MoCu in P4/nmm, tetragonal, lattice fixed to that of TiCu; LDA; average DOS within approximately ±0.2 eV of the Fermi level: 0.681 states/eV per atom; Fermi velocity averaged over the Fermi surface: 3.765 10⁵ m/s
PbGeO3 in Cm, monoclinic, uniaxially strained by +2% along [100], zero transverse strain; HSE06@PBE; theoretical energy band gap: 0.8 eV; vs expt.: PbGeO3 (phase not stated): optical gap = 3.94 eV (powder, nanostructure, flower-like microstructures of nanorods 100-300 nm wide, optical absorption edge)